{"formula": "HfZr", "sg": "P-3m1", "case": "2 + 2 superlattice", "xc": "PBE", "ρ0λ along c [10⁻¹⁶ Ω m²]": 13.94}
{"formula": "rhombohedral intermetallic LiAg", "sg": "R-3m", "case": "superlattice with 1/1 periodicity", "xc": "LDA", "ρ0λ along c [10⁻¹⁶ Ω m²]": 11.29}
{"formula": "IrPt", "sg": "R-3m", "case": "1 + 1 superlattice", "xc": "PBEsol", "ρ0λ along c [10⁻¹⁶ Ω m²]": 3.896}
{"formula": "TcNi", "sg": "P4/nmm", "case": "2 + 2 superlattice", "xc": "PBE", "ρ0λ along c [10⁻¹⁶ Ω m²]": 5.907}